Within DD-PBE0 on r2SCAN geometries, an interstitial indium impurity in amorphous hydrogenated silicon-rich nitride (SiN:H, 13% H) (charge q = +1, average of all cells) (remark: not checked against measurements; the glass is a bond-switching model; an electronic state is unsure; a lower path may be missing) is found to have a diffusion barrier for 10 Å of travel starting at the global-minimum site of 3.34 eV.

Interstitial H (H_i) diffusion in hexagonal Pd2Si (dipalladium silicide) (No. 189) (along [001], the slowest diffusion direction, tunneling neglected) was studied in RPBE + harmonic transition-state theory on rescaled r2SCAN geometries and vibrations (remark: not checked against measurements), where its log10 diffusivity (m²/s, T = 100 °C) equals -12.5, its log10 diffusivity (m²/s, T = 400 °C) equals -10.0, its log10 diffusivity (m²/s, T = 800 °C) equals -8.9, its activation energy for diffusion from the Arrhenius slope at 400 °C equals 0.41 eV and its common logarithm of the diffusion frequency factor D₀ in m²/s at 400 °C equals -6.9.

Within r2SCAN-D4//ωB97X-D3(BJ), F⁺ fragment ion production via e⁻ + SbHF2 → SbHF + F⁺ + 2e⁻ in the gas phase (remark: not checked against measurements) is found to have a 0 K thermochemical limit for the reaction of 22.15 eV.

Within rev-vdW-DF2, W(110) with adsorbed WOF is found to have a ΔZPE of adsorption of 0.05 eV, a sum of net atomic Bader charges over the adsorbate of -0.64 e, a Δφ on adsorption at 1.14 nm² per adsorbate of 0.16 eV and an upper end of the adsorbate's harmonic vibrational spectrum of 695 1/cm.

The removal of one surface atom as SiH4(g) on initially bare Si(100), with buckled dimers (p(2×2)), after adsorbing 6.8 H per nm² (1.18 nm² cell) was studied in r2SCAN+rVV10 (remark: not checked against measurements; an upper bound), where its minimum removal energy over the sites sampled, any ligands coming from the surface equals 5.99 eV.

The reaction O(surface) + Br2(g) → 2 Br(surface) + 1/2 O2(g) on initially unmodified, bare monoclinic ZrO2(-111) in which 6.8 O per square nanometre have each given way to 2 Br (1.33 nm^2 surface supercell) was studied in HSE06//r2SCAN+rVV10 (remark: not checked against measurements; a rebuilt layer, which a real surface needn't reach), where its mean reaction energy between zero coverage and this coverage equals 1.05 eV.

Within transition-state theory on rev-vdW-DF2//r2SCAN+rVV10, the reaction MoO2Cl2 → MoOCl2* + O* at a full inhibitor layer of acetic acid (bound by AcOH → C2H3O2* + ½ H2; 7.6 per nm²), less one molecule per cell, on clean Ru(0001) surface (1.57 nm² supercell, gas pressure 10 Pa) (remark: not checked against measurements; an unconfirmed saddle; the adsorbed precursor is ionized, so this holds only at about one per cell; with estimated vibrations) is found to have a base-10 logarithm of the unimolecular rate constant from the adsorbed state in s⁻¹ at 400 °C of 6.0.

Within HSE06, Cr on Ga's site in alpha-Ga2O3 (R-3c) (remark: this method missed its lab check) is found to have a highest stable charge q of 3 e and a lowest stable charge state of 0.00 e.

Within rev-vdW-DF2//r2SCAN+rVV10, Mo(C6H6)2 adsorbed on a full inhibitor layer of acetic acid (bound by AcOH → C2H3O2* + ½ H2; 5.6 per nm²) on TiN (100), bare (simulation cell cross-section 1.78 nm²) (remark: not checked against measurements; a structure isn't fully relaxed) is found to have an adsorption energy of the intact molecule, negative when bound of -0.44 eV.

Li incorporated on the Ga sublattice in wurtzite gallium(III) nitride (No. 186) (charge -1, spin 1/2, about C3v symmetry, nucleus: N with 3 Ga at 1.88 to 1.90 Å and 1 Li at 1.96 Å, 3.44 Å from the atom with the most spin, mean of 3 alike) was studied in r2SCAN on HSE06 geometries (remark: in a test radical the isotropic part was over 25% off the all-electron value), where its ¹⁴N Fermi contact hyperfine constant equals 3.00 MHz and its ¹⁴N anisotropic hyperfine constant b (A∥ = a + 2b) equals 1.83 MHz.

Within HSE06, interstitial Mn in wurtzite AlN (P63mc) (remark: a lower state may be missing; less sure for a partly filled d or f shell; the host's gap may be too narrow; this method missed its lab check) is found to have a transition level ε(0/1-) measured from the VBM of 5.20 eV and a transition level ε(0/1-) measured down from the CBM of 0.40 eV.

The reaction O-H* + MoF6 → O-MoF5* + HF at a full inhibitor layer of (dimethylamino)trimethylsilane (bound by SiMe3(NMe2) + H* → SiC3H9* + C2H7N; 2.8 per nm²) on OH-terminated amorphous SiO2 (4.1 OH nm⁻²) (1.45 nm² supercell, gas pressure 10 Pa) was studied in transition-state theory on HSE06-D3(BJ)//r2SCAN+rVV10 (remark: not checked against measurements; one patch of a glass that a learned potential made; the slab has a lower form; with estimated vibrations), where its base-10 logarithm of the unimolecular rate constant from the adsorbed state in s⁻¹ at 400 °C equals -3.5.

An O atom (bonded to 2 In and 1 Zn; to 2 In and 2 Zn without the defect; 2.71 Å from the defect) at interstitial H (charge -1; as a hydroxyl; nearest metals Ga at 2.4 Å, Zn at 2.5 Å, Ga at 2.6 Å, Zn at 2.6 Å and Zn at 3.0 Å) in amorphous InGaZnO4 of low density (5.24 g/cm³) was studied in HSE06 on r2SCAN geometries (remark: such values missed their lab check; a learned potential made the glass; metals trap two of the electrons, and in HSE06 such forms are almost never as stable as charge +1; includes a lasting rearrangement of the glass), where its electric quadrupole coupling constant C_Q of the O-17 nucleus equals 4.17 MHz.

orthorhombic In4RhCa (No. 51) (crystal structure from r²SCAN, cell edges b, c, a in order of increasing length) was studied in PBEsol + Boltzmann transport with a constant relaxation time (remark: the same calculation in r2SCAN missed its lab check on Hall coefficients for a constant mean free path), where its ordinary R_H (B ∥ a, B → 0, 295 K) equals 8.01 ×10⁻¹⁰ m³/C, its initial slope dρ_H/dB of the ordinary Hall resistivity for B ∥ b at 295 K (negative if electron-like) equals 11.0 ×10⁻¹⁰ m³/C, its ordinary Hall resistivity per unit field ρ_H/B at 295 K for weak B along c (negative for electron-like conduction) equals 7.14 ×10⁻¹⁰ m³/C and its low-field ordinary Hall constant at 295 K, averaged over field directions (positive if hole-like) equals 8.71 ×10⁻¹⁰ m³/C.

Ta incorporated on the Si sublattice in β-trisilicon tetranitride (charge 0, spin 1/2, about Cs symmetry, nucleus: Si with 4 N at 1.69 to 1.77 Å, 2.97 Å from the atom with the most spin) was studied in HSE06 (remark: the isotropic part lacks core polarization), where its ²⁹Si principal hyperfine coupling constant (smallest in magnitude) equals -42.8 MHz, its intermediate-magnitude principal value of the ²⁹Si hyperfine tensor equals -43.4 MHz and its ²⁹Si principal hyperfine coupling constant of largest magnitude equals -47.1 MHz.

Within optB88-vdW//r2SCAN+rVV10, the reaction HfCl4 → HfCl3* + Cl* at a full inhibitor layer of bis(dimethylamino)dimethylsilane (bound by SiMe2(NMe2)2 + H* → SiC4H12N* + C2H7N; 1.9 per nm²) on model Ru native oxide: disordered RuO2 overlayer on Ru(0001), 3.8 OH per nm² (simulation cell cross-section 1.57 nm²) (remark: not checked against measurements; its electronic state is in doubt; one patch of a glass that a learned potential made) is found to have a reaction energy from the separated reactants to the adsorbed products of -1.63 eV.

Interstitial Zn in ferroelectric lithium metatantalate (No. 161) was studied in r2SCAN with HSE06 band edges (remark: a lower state may be missing; a further charge may be stable), where its lowest stable charge state equals 0.00 e.

Within RPBE + transition-state theory with r2SCAN vibrations, cubic RhSi (rhodium monosilicide) (No. 198) (0.2 at% Si above stoichiometry) (remark: the same calculation in r2SCAN missed its lab check on diffusion in compounds; a lower path may exist) is found to have an Arrhenius activation energy of the Rh net-transport diffusion coefficient (not the tracer one) at 300 °C of 2.55 eV, a log₁₀(D / cm² s⁻¹) for net Rh transport at 100 °C (non-tracer) of -36.7, a log₁₀(D / cm² s⁻¹) for net Rh transport at 300 °C (non-tracer) of -24.7 and a log₁₀(D / cm² s⁻¹) for net Rh transport at 400 °C (non-tracer) of -21.3.

The reaction O-H* + HfCp(NMe2)3 → O-Hf(C5H5)(NMe2)2* + HNMe2 (HfCp(NMe2)3 = (cyclopentadienyl)tris(dimethylamido)hafnium) at a full inhibitor layer of acetic acid (bound by AcOH + OH* → C2H3O2* + H2O; 6.7 per nm²), less one molecule per cell, on amorphous HfO2 with 6.7 OH per nm² (1.19 nm² cell) was studied in rev-vdW-DF2//r2SCAN+rVV10 (remark: not checked against measurements; a surface atom is drawn up, over an unknown barrier; one patch of a glass that a learned potential made; other bonds change too; the separated products may be too high), where its energy of the separated products relative to the separated reactants equals -0.12 eV.

Within ωB97M-V//ωB97X-D3(BJ), the gas-phase dissociative electron attachment e⁻ + Hf(OMe)4(CO) → Hf(OMe)4⁻ + CO (remark: not checked against measurements) is found to have a 0 K thermochemical limit for the reaction of 0.87 eV.

Within r2SCAN+rVV10//rev-vdW-DF2, SiHCl3 adsorbed on the Ni/Si termination of NiSi(111) (remark: the same calculation in rev-vdW-DF2 missed its lab check on binding energies) is found to have a free energy of adsorption with harmonic vibrational contributions at 200 °C and 10 Pa of 0.76 eV, a free energy of adsorption with harmonic vibrational contributions at 300 °C and 10 Pa of 1.00 eV and a free energy of adsorption with harmonic vibrational contributions at 400 °C and 10 Pa of 1.23 eV.

An In atom (bonded to 6 O; 3.15 Å from the defect) at interstitial H (charge -1; as H on metal; nearest metals Zn at 1.7 Å, In at 2.0 Å, Ga at 2.7 Å, In at 3.2 Å and In at 3.3 Å) in amorphous InGaZnO_x (In/Ga/Zn molar ratio 2/1/1) was studied in HSE06 on r2SCAN geometries (remark: such values missed their lab check, which had only other elements; a learned potential made the glass; usually not the lowest form at this charge), where its ¹¹⁵In nuclear quadrupole coupling constant (C_Q) equals 218 MHz.

An inhibitor layer of butylphosphonic acid (bound by BuPO3H2 → PC4H10O3* + ½ H2) on clean Cu(111) surface (simulation cell cross-section 1.48 nm²) was studied in rev-vdW-DF2//r2SCAN+rVV10 (remark: r2SCAN+rVV10 missed its lab check on layers' densities and losses), where its differential reaction energy per molecule between coverages of 0 and 0.7 nm⁻² equals -1.01 eV, its differential reaction energy per molecule between coverages of 0.7 and 1.3 nm⁻² equals -1.45 eV, its differential reaction energy per molecule between coverages of 1.3 and 2 nm⁻² equals -1.87 eV, its differential reaction energy per molecule between coverages of 2 and 2.7 nm⁻² equals -1.53 eV, its differential reaction energy per molecule between coverages of 2.7 and 3.4 nm⁻² equals -1.43 eV and its differential reaction energy per molecule between coverages of 3.4 and 4 nm⁻² equals -1.37 eV.

Within r²SCAN, Pt-Al divacancy in Pt2Al3 (P-3m1) (remark: not checked against measurements; a lower path may exist; an unusually large prefactor, for which the harmonic approximation is untested) is found to have a ν* (Vineyard), ∥ c of 1800 THz.

The step running along the [1-10] direction on the (110) facet of cubic Ta (tantalum metal) (No. 229) (vicinal model: unreconstructed (7 7 -2), single-height steps, terrace width = 11.5 Å) was studied in r2SCAN+rVV10 on rescaled PBEsol geometries (remark: this method missed its lab check), where its ledge formation energy per edge repeat unit equals 961 meV and its ledge energy per unit length equals 205.8 meV/Å.

C2F6 adsorbed on hydroxylated α-Al2O3(0001), with 15.3 bridging OH per nm² (coverage 0.73 per nm², intact) was studied in RPBE-D3//r2SCAN+rVV10 (remark: not checked against measurements), where its electronic adsorption energy ΔE_ads, exothermic negative equals -0.21 eV.

The reaction Si-O + H2 → Si-H + H-O of one molecule with one Si-O bond in phosphosilicate glass with one P to eight Si (modelled as Si32P4O74) (at one 1.63 Å bond picked as typical, with the attacked Si bonded to 4 O, and the leaving O to 2 Si at an angle of 130° to the bond, at the transition state) was studied in r2SCAN+rVV10 (remark: the glass is a bond-switching model), where its QTAIM charge of the attacked Si center equals 3.21 e, its Bader charge on the leaving O atom equals -1.53 e, its Bader charge on the attacking H atom of the molecule equals -0.53 e and its partial charge (Bader) on the transferred H equals 0.50 e.

the gas-phase ligand exchange Rh(hfac)(CO)2 + AlH3 → RhH(CO)2 + AlH2(hfac) (hfac: hexafluoroacetylacetonate) was studied in r2SCAN-D4//ωB97X-D3(BJ) (remark: not checked against measurements), where its enthalpy change at 298 K from the separated reactants to the singlet activated complex of step 2 of 2 equals -122.8 kJ/mol.

ring cleavage of surface-bound cyclo[CCH(O)CCHCHCH] to give the open-chain species CCHCHCHCCHO* on Mo(111) was studied in RPBE//rev-vdW-DF2, where its energy barrier for the surface reaction from the adsorbed initial state equals 0.86 eV.

Within r2SCAN+rVV10 on rescaled r2SCAN geometries, Cl bound to the Al vacancy in cubic Al3Sc (scandium trialuminide) (No. 221) (remark: not checked against measurements) is found to have a log₁₀(N_vac/N_host) for a trapped Cl fraction of 0.5 at T = 100 °C of -48.0, a log₁₀(N_vac/N_host) for a trapped Cl fraction of 0.5 at T = 400 °C of -27.0 and a log₁₀(N_vac/N_host) for a trapped Cl fraction of 0.5 at T = 800 °C of -17.2.

Within ωB97M-V/SMD//B3LYP-D4, the oxidative attack of H2O2 together with HF on the Si–Si bond of the silicon model cluster Si(SiH3)F2-SiH3 in water (3 extra explicit H2O, preassociated etchant at 1 mol/L, multistep oxidation) (remark: this method missed its lab check) is found to have a free energy of the pre-reaction complex with respect to the isolated reactants at 25 °C of 26.0 kJ/mol, a ΔG_IM relative to the sum of the isolated reactants (adduct intermediate, T = 25 °C) of 39.2 kJ/mol, a second transition-state free energy at 25 °C for silicon–oxygen bond formation with hydrogen transfer and cleavage of the Si–Si and O–O bonds, referenced to infinitely separated reactants of 69.0 kJ/mol and a G_rel of the product complex (25 °C, reference: infinitely separated reactants) of -540.8 kJ/mol.

Within r2SCAN on r2SCAN+rVV10 geometries, a free-standing (101) slab of tetragonal (P42/nmc) HfO2 with 6 cation layers (indexed on a 3.6 × 3.6 × 5.2 Å cell, 1×2 cell, bare, doped with 2 La for Hf and 1 O vacancy per 89 Å² cell, dopants in the outermost cation layer) (remark: the same calculation in r2SCAN+rVV10 missed its lab check; the doped film is only metastable; the doped film is only metastable with the dopants in the middle) is found to have a segregation energy, E(La at site) − E(La at slab centre) of -1.881 eV per La.